DFT results

* amorphous SiO2 with 4.1 OH per nm², reaction O-H* + ZnEt2 → O-ZnEt* + C2H6 (ZnEt2 = diethylzinc) at a full inhibitor layer of (dimethylamino)trimethylsilane (bound by SiMe3(NMe2) + H* → SiC3H9* + C2H7N; 2.8 per nm²), less one molecule per cell,, 1.45 nm² cell, gas at 10 Pa: transition-state theory on rev-vdW-DF2//r²SCAN+rVV10 (remark: not checked against measurements; one patch of a glass that a learned potential made; the slab has a lower form; with estimated vibrations) lg(r_net / s⁻¹) per site, competing pathways excluded, T = 150 °C -4.4, lg(r_net / s⁻¹) per site, competing pathways excluded, T = 250 °C -3.7, lg(r_net / s⁻¹) per site, competing pathways excluded, T = 350 °C -3.2